{"formula": "chalcopyrite CuInS2", "sg": "I-42d", "case": "(110) surface, 9.9 Å film", "xc": "PBE+D3", "remark": "doubtful: it includes the strain energy of another functional's geometry", "γ_surf [J/m^2]": 0.7}
{"formula": "fcc Pd (001) surface", "case": "film thickness 11.7 Å", "xc": "PET-MAD-S 1.6 (machine-learned potential)", "γ_surf [J/m^2]": 1.7, "measured": "Pd (fcc, Fm-3m): mean surface energy 2.1 J/m²"}
{"formula": "PtNi2Al3", "sg": "Cmmm", "case": "(010) surface, 6.2 Å film", "xc": "PET-OMat-S (machine-learned potential)", "γ_surf [J/m^2]": 1.5}
{"formula": "Hg5Se2Te3", "sg": "Imm2", "case": "(100) surface, 6.9 Å film", "xc": "revPBE+D3", "remark": "doubtful: it includes the strain energy of another functional's geometry", "γ_surf [J/m^2]": 0.4}
{"formula": "MgZnO2 (magnesium zinc oxide)", "sg": "Pmc2_1", "case": "(010) facet, film thickness 11.2 Å", "xc": "rigid-ion Morse (force field)", "γ_surf [J/m^2]": 1.2}
{"formula": "InGaZnO4 (indium gallium zinc oxide)", "sg": "R3m", "case": "(11-20) facet, film thickness 6.7 Å", "xc": "DFT-LDA", "remark": "doubtful: it includes the strain energy of another functional's geometry", "γ_surf [J/m^2]": 1.4}
{"formula": "MnS2 (manganese sulfide)", "sg": "Fd-3m", "case": "(001) facet, film thickness 9.3 Å", "xc": "DFT-LDA", "remark": "doubtful: it includes the strain energy of another functional's geometry", "γ_surf [J/m^2]": 0.7}
{"formula": "T′-La2CuO4 (100) surface", "sg": "I4/mmm", "case": "film thickness 4.0 Å", "xc": "DFT (PBE)", "γ_surf [J/m^2]": 0.9}
{"formula": "wurtzite InN (11-20) surface", "sg": "P6_3mc", "case": "film thickness 3.6 Å", "xc": "DFT (PBE)", "γ_surf [J/m^2]": 1.0}
{"formula": "W-Mo compound WMo", "sg": "Cmmm", "case": "(010) facet, film thickness 6.7 Å", "xc": "DFT (PBE)", "γ_surf [J/m^2]": 3.1}
{"formula": "W2MoCrN4 (tungsten molybdenum chromium nitride)", "sg": "Cm", "case": "(010) facet, film thickness 4.2 Å", "xc": "DFT (PBE)", "remark": "doubtful: it includes the strain energy of another functional's geometry", "γ_surf [J/m^2]": 2.3}
{"formula": "beta-CuCl (11-20) surface", "case": "film thickness 7.4 Å", "xc": "SevenNet-l3i5 (machine-learned potential)", "γ_surf [J/m^2]": 0.0}